{"compound": "In-Ga-Zn oxide (amorphous, 3:1:1 metal atomic ratio)", "system": "In atom (neighbours O at 2.10, 2.14, 2.16, 2.31, 2.37 and 2.38 Å; nearest metal In at 3.34 Å; 4.77 Å from the defect) at an O vacancy (charge +1; the missing O was bonded to 3 In and 1 Ga; nearest metals Ga at 1.7 Å, In at 2.2 Å, In at 2.5 Å, In at 2.9 Å and In at 3.4 Å)", "method": "LAK on r2SCAN geometries", "remark": "not checked against measurements; a learned potential made the glass; the isotropic part lacks core polarization; this form is never the stable one in HSE06", "¹¹⁵In isotropic hyperfine coupling constant [MHz]": 48.7, "¹¹⁵In hyperfine interaction along the principal axis of weakest coupling [MHz]": 46.7, "A_mid(¹¹⁵In) (hyperfine principal value of intermediate magnitude) [MHz]": 47.1, "strongest principal hyperfine coupling to the indium-115 nucleus [MHz]": 52.3}
{"compound": "2H-WS2", "space_group": "P63/mmc", "system": "Gd on W's site, with the pure elements as reservoirs", "method": "rev-vdW-DF2 with HSE06 band edges", "remark": "not converged with the cell's size; the guest's 4f shell is frozen; not checked against measurements", "formation energy with the Fermi level at midgap [eV]": 0.41, "equilibrium charge state for a mid-gap Fermi level [e]": -1}
{"compound": "Al-terminated CsCl-type NiAl(100) roughened by a two-layer-high mound of about one monolayer of its own atoms", "system": "cell cross-section parallel to the surface: 131 Å²", "method": "PBEsol + Boltzmann transport", "remark": "the same calculation in r2SCAN missed its lab check on pure metals", "1 − p, with p the Fuchs specularity parameter (0 for specular reflection)": 0.836, "Δρ·d per surface, thick-film limit [μΩ cm nm]": 9.58}
{"compound": "one Mo atom on freestanding single-layer h-BN with an isolated B monovacancy", "method": "HSE06+rVV10 on r2SCAN+rVV10 geometries", "remark": "not checked against measurements; leaving the opening costs more", "through-plane migration barrier across the sheet from the landing site [eV]": 2.19}
{"compound": "β-Si3N4", "space_group": "P6_3/m", "system": "complex formed by an O atom occupying a N lattice site and a Si-on-N antisite defect, global-minimum configuration found for each charge state", "method": "HSE06", "remark": "not checked against measurements", "defect relaxation volume in charge state -2 at EF = E_VBM [Å3]": 16.4, "Ω_rel for q = -2 with EF at the conduction-band minimum [Å3]": 12.0, "formation energy shift per percent of tensile biaxial (001) strain, q = -2, at EF = EV [meV/%]": -394, "strain sensitivity of the defect formation energy under [100] uniaxial tensile stress, signed minimum over orientations (q = -2, Fermi level at VBM) [meV/%]": -173, "upper limit over orientations of the formation energy vs. tensile strain slope, uniaxial stress along [100], charge -2, Fermi energy at the valence band edge [meV/%]": -61}
{"compound": "gas-phase dissociation SiF4(NHMe2) → SiF3(NHMe2) + F", "method": "B2GP-PLYP-D3(BJ)//ωB97X-D3(BJ)", "remark": "not checked against measurements", "BDE(0 K) [eV]": 6.77}
{"compound": "amorphous gallium zinc oxide with an atomic Ga:Zn ratio of 1:1", "system": "Ga atom (bonded to 4 O and 1 H; to 4 O without the defect; 1.82 Å from the defect) at an O vacancy holding two H (charge 0; as two H on metals; the missing O was bonded to 2 Ga and 1 Zn; nearest metals Ga at 1.8 Å, Zn at 1.9 Å, Ga at 2.2 Å, Zn at 3.2 Å and Ga at 3.2 Å)", "method": "r2SCAN", "remark": "such values missed their lab check; a learned potential made the glass", "quadrupole interaction constant C_Q of the ⁷¹Ga nucleus [MHz]": -12.7, "asymmetry ηQ of the quadrupole coupling tensor": 0.85}
{"compound": "amorphous Al2O3 with 7.2 OH per nm²", "system": "C atom (in C12H31N4W; bonded to 3 H and N; 0.6 Å above the adsorbate-free surface's top heavy atom; one of 3 alike) of reacted W(NtBu)2(NMe2)2 (turned into C12H31N4W (with H from the slab, on O)), coverage 0.45 per nm²", "method": "HSE06 ΔSCF on r2SCAN+rVV10 geometries", "remark": "not checked against measurements; one small patch, and a learned potential made the glass; the surface is metastable, as it has a lower form; other products may be lower", "core-level C 1s binding-energy shift (relative to C bonded to 3 H and N in gaseous W(NtBu)2(NMe2)2) [eV]": -0.26}
{"compound": "gaseous N,N'-diisopropylformamidine (HiPr-fmd)", "system": "N atom (bonded to H and 2 C), isolated gas-phase molecule", "method": "r2SCAN ΔSCF on r2SCAN+rVV10 geometries", "N 1s core-electron binding energy (CEBE) relative to vacuum after calibration to a single measured line [eV]": 404.99, "N 1s core-level shift with respect to N bound to 3 H atoms in gaseous NH3 [eV]": -0.53, "N 1s initial-state shift vs. N bound to 3 H in NH3(g) [eV]": 1.04, "screening term in ΔEB(N 1s) relative to N bound to 3 H in NH3(g) [eV]": -1.57}
{"compound": "OH on amorphous SiO2 with fluorine at 4.1 per nm²", "system": "molecular adsorption, coverage 0.69 nm⁻²", "method": "ωB97M-V//r2SCAN+rVV10", "remark": "not checked against measurements; one small patch, and a learned potential made the glass; the surface is metastable, as it has a lower form", "E_ads (negative for stable adsorption) [eV]": -0.16}
{"compound": "the reaction MoBr* + H* → Mo* + HBr* on Si-terminated Mo3Si(110)", "method": "harmonic transition-state theory on rev-vdW-DF2", "remark": "this method missed its lab check on barriers; only an estimate, as no saddle converged", "common logarithm of the rate constant of the forward reaction in s⁻¹ per site, at 200 °C and unit coverages": -5.6, "common logarithm of the rate constant of the forward reaction in s⁻¹ per site, at 300 °C and unit coverages": -2.1, "common logarithm of the rate constant of the forward reaction in s⁻¹ per site, at 400 °C and unit coverages": 0.4, "common logarithm of the rate constant of the back reaction in s⁻¹ per site, at 300 °C and unit coverages": 13.1}
{"compound": "Ga2O3 in the amorphous phase", "system": "Ga atom (with a share of the trapped electrons; neighbours O at 1.86, 1.89 and 1.94 Å; nearest metal Ga at 2.41 Å; 3.6 Å from the defect) at an O vacancy holding one H (charge -1; as H on metal; the missing O was bonded to 4 Ga; nearest metals Ga at 1.9 Å, Ga at 2.1 Å, Ga at 2.2 Å, Ga at 2.3 Å and Ga at 3.2 Å)", "method": "LAK ΔSCF on r2SCAN geometries", "remark": "not checked against measurements; a learned potential made the glass; metals trap two of the electrons, and in HSE06 such forms are almost never as stable as charge +1; without the cell's charged background, about 0.2 eV higher per unit of positive charge", "Ga 2p core-level binding energy shift relative to the Ga average in the defect-free film [eV]": -0.48}
{"compound": "gaseous OsH⁻", "system": "triplet, anion of: osmium monohydride", "method": "PBE0-D3(BJ)//ωB97X-D3(BJ)", "remark": "a ground state's spin is unsure", "ΔE_elec (quintet − triplet) [eV]": 0.16}
{"compound": "low-density amorphous structure of InGaZnO4 at 4.75 grams per cubic centimetre", "system": "In atom (bonded to 6 O; 3.84 Å from the defect) at an O vacancy (charge 0; the missing O was bonded to 2 Ga and 1 Zn; nearest metals Zn at 1.3 Å, Ga at 1.6 Å, Ga at 1.7 Å, Ga at 3.5 Å and In at 3.8 Å)", "method": "r2SCAN", "remark": "not checked against measurements; a learned potential made the glass; with the core hole its sign may differ", "initial-state In 1s core-level binding energy shift relative to the In average in the defect-free film [eV]": 0.09, "In 1s binding energy shift in the initial-state approximation, relative to the same atom without the defect [eV]": -0.02}
{"compound": "GaN", "system": "vacant N site, global-minimum configuration found for each charge state", "method": "r2SCAN", "remark": "not checked against measurements", "min eig(Pij), elastic dipole tensor, q = +3, EF − E_VBM = 0 (positive for expansion) [eV]": 8.2, "second-largest principal value of the elastic dipole tensor Pij at q = +3 with the Fermi level at the valence band edge (positive sign for expansion) [eV]": 19.0, "largest elastic dipole eigenvalue at charge +3, Fermi energy at the valence-band maximum (positive if the lattice expands) [eV]": 19.0}
{"compound": "the gas-phase ion-pair formation e⁻ + Pt(CO)2(CNMe) → Pt(CO)2⁺ + CNMe⁻ (as loosely held pieces) + e⁻", "system": "CNMe: methyl isocyanide", "method": "ωB97M-V//ωB97X-D3(BJ)", "remark": "not checked against measurements; far from the other functionals", "Eth (thermochemical, 0 K) [eV]": 10.07}
{"compound": "Ru(0001)-p(2×2)-O (θ = 1/4, hcp sites)", "system": "C atom (in C7H5O2Ru; bonded to O and Ru, and to 3 Ru of the surface; one of 2 alike) of reacted RuCpEt(CO)2 (split into C7H5O2Ru (on Ru) and C2H5 (on Ru)), at a coverage of 0.99/nm²", "method": "r2SCAN+rVV10", "remark": "other products may be lower", "internuclear distance of the carbon-oxygen bond [Å]": 1.24, "internuclear distance of the carbon-ruthenium bond [Å]": 1.95, "d_min(C_ads–Ru_surf) [Å]": 2.16, "maximum C–Ru bond distance to the substrate [Å]": 2.21, "perpendicular height above the outermost heavy atom of the adsorbate-free substrate [Å]": 0.4}
{"compound": "gas-phase dissociation LaEtCl2⁻ → LaCl2 + C2H5⁻", "method": "ωB97M-V//ωB97X-D3(BJ)", "remark": "not checked against measurements", "dissociation energy at 0 K [eV]": 3.93}
{"compound": "formation of In(CH2)(CH3)2 and H2 from In(CH3)3 and a free H atom via gas-phase abstraction", "method": "ωB97M-V//ωB97X-D3(BJ)", "enthalpy change of the reaction at 298 K [kJ/mol]": -12.3, "ΔG_rxn (100 °C, 1 bar) [kJ/mol]": -20.8, "ΔG_rxn (200 °C, 1 bar) [kJ/mol]": -23.7, "ΔG_rxn (300 °C, 1 bar) [kJ/mol]": -26.8, "ΔG_rxn (400 °C, 1 bar) [kJ/mol]": -29.9}
{"compound": "reaction Rh(EtCp)(chd)* + O* → Rh(cyclo[CH2CHCHCHCHCH])(EtCp)* + OH* on Rh(211)", "system": "chd: 1,3-cyclohexadiene", "method": "harmonic transition-state theory on optB88-vdW//rev-vdW-DF2", "remark": "the same calculation in rev-vdW-DF2 missed its lab check on barriers; the barrier may be too low, as DFT didn't follow the whole path; a much lower path may exist", "common logarithm of the rate constant of the forward reaction in s⁻¹ per site, at 200 °C and unit coverages": -4.5, "common logarithm of the rate constant of the forward reaction in s⁻¹ per site, at 300 °C and unit coverages": -1.4, "common logarithm of the rate constant of the forward reaction in s⁻¹ per site, at 400 °C and unit coverages": 0.7}
{"compound": "clean Mo(110) surface", "system": "O atom (bonded to 3 Mo of the surface) of reacted SOCl2 (split into S (on Mo), O (on Mo) and 2 × Cl (on Mo)), at a coverage of 0.89/nm²", "method": "r2SCAN ΔSCF on r2SCAN+rVV10 geometries", "remark": "not checked against measurements; other products may be lower", "O 1s binding energy shift relative to O bonded to S in gas-phase SOCl2 (work function of the adsorbate-free surface added) [eV]": -4.30, "initial-state term of ΔEB(O 1s) relative to O attached to S in SOCl2 gas, after adding the work function Φ of the adsorbate-free surface [eV]": -0.59, "final-state effect on the O 1s core-electron binding energy shift from O bonded to S in gaseous SOCl2, with energy scales aligned by adding the adsorbate-free surface's work function [eV]": -3.71}
{"compound": "clean amorphous HfO2", "system": "reaction MoO2Cl2 → MoO2Cl* + Cl* at a full inhibitor layer of butanethiol (bound by BuSH → C4H9S* + H*; 0.8 per nm²), lateral cell area: 1.19 nm²", "method": "rev-vdW-DF2//r2SCAN+rVV10", "remark": "not checked against measurements; an unconfirmed saddle; one patch of a glass that a learned potential made", "energy of the transition state with respect to the separated reactants [eV]": -1.10, "activation barrier from the adsorbed state [eV]": 0.99}
{"compound": "Al-substituted SiGe (F-43m, 0.926% Al occupancy on the Si site, 2.2×10²⁰ cm⁻³)", "system": "ordered alloy, neutral dopants in a periodic supercell, undoped r2SCAN lattice parameters, without SOC", "method": "r2SCAN", "remark": "not checked against measurements", "free holes per dopant": 1}
{"compound": "(100)-oriented HfF4 surface", "system": "reaction Hf* + F* + Si(CH3)3(OCH3)(g) → Hf(OCH3)* + SiF(CH3)3(g) at a top Hf atom (originally bonded to 6 F), lateral cell area of 1.52 nm²", "method": "ωB97M-V//r2SCAN+rVV10", "remark": "not checked against measurements", "ligand-uptake reaction energy [eV]": -0.58}
{"compound": "ordered Hf0.5Zr0.5O2", "space_group": "Cmmm", "system": "Er atom occupying a Hf lattice site, atoms exchanged with reservoirs of the pure elements", "method": "rev-vdW-DF2 with HSE06 band edges", "remark": "the guest's 4f shell is frozen; not checked against measurements", "formation energy with the Fermi level at midgap [eV]": 0.90, "equilibrium charge state for a mid-gap Fermi level [e]": -1}
{"compound": "m-phase Hf0.5Zr0.5O2 (P21/c) containing lutetium at 12.5% and niobium at 12.5% of all cations", "system": "zero pressure, one Hf12Zr12Lu4Nb4O64 SQS", "method": "PBEsol", "one third of the trace of the static dielectric tensor at fixed strain": 20.8, "smallest principal component of the clamped static dielectric tensor": 16.7, "intermediate principal low-frequency dielectric constant at constant strain, ionic plus electronic": 21.7, "largest principal static εr at constant strain": 24.0}
{"compound": "c-[C(CH2CH3)(O)CHCHCHCH]* → CH3CH2C(O)CHCHCHCH* on Ni(111)", "method": "optB88-vdW//rev-vdW-DF2", "remark": "not checked against measurements", "ΔE of reaction with adsorbates at infinite separation [eV]": -0.23}
{"compound": "In-Ga-Zn oxide (amorphous, 2:1:2 metal atomic ratio)", "system": "Zn atom (bonded to 5 O at 1.91 to 2.34 Å), quenched, defect-free, sample ID 3", "method": "LAK on r2SCAN geometries", "remark": "such values missed their lab check; a learned potential made the glass", "⁶⁷Zn NMR quadrupolar coupling parameter C_Q [MHz]": -24.2}
{"compound": "wurtzite GaN with Be on 25% of the cation sites and Sn on 25% of the cation sites", "system": "stress-free, one quasi-random Ga24Be12Sn12N48 cell", "method": "r2SCAN+rVV10", "cell volume normalised by the number of cation sites [Å3]": 22.43, "lattice parameter ratio c/a": 1.617, "mean wurtzite u value": 0.3781}
{"compound": "reaction NbHCp2* → NbCp2* + H* on Si-terminated NbSi2(10-12)", "method": "r2SCAN+rVV10//rev-vdW-DF2", "remark": "the same calculation in rev-vdW-DF2 missed its lab check; the surface itself rearranges; the barrier may be far too high, as the path may not begin at the reactant's lowest pose", "reaction barrier measured from the adsorbed reactant [eV]": 0.88}
{"compound": "NF3 adsorbed on bare cubic TaN(100), distorted", "system": "coverage 0.65 per nm², reacted: split into N (on Ta) and 3 × F (on Ta), 3 F-N bonds opened", "method": "rev-vdW-DF2", "remark": "the same calculation in r2SCAN+rVV10 missed its lab check; the thin slab distorts; the surface is metastable, as it has a lower form", "energy change on reactive adsorption of the gas-phase molecule (negative if exothermic) [eV]": -13.06}
{"compound": "cubic BAs", "system": "Sb atom occupying a B lattice site", "method": "DD-RSH-CAM", "transition level ε(+/2+) measured from the VBM [eV]": 0.93, "transition level ε(+/2+) measured down from the CBM [eV]": 0.87, "transition level ε(0/+) measured from the VBM [eV]": 1.37, "transition level ε(0/+) measured down from the CBM [eV]": 0.42}